Calculated properties

cubic Li2NaSb in Fm-3m, cubic / HSE06 hybrid DFT / volume 19.6 Å3/atom
Pb2CuS3 in Immm / MS-B86bl / volume 23.3 Å3/atom
Hg3Zn4Se7 in R3 / HSE06 hybrid DFT / volume 25.6 Å3/atom
tetragonal Al3NiRu2 in P4/mmm, tetragonal / optB88-vdW / volume 13.1 Å3/atom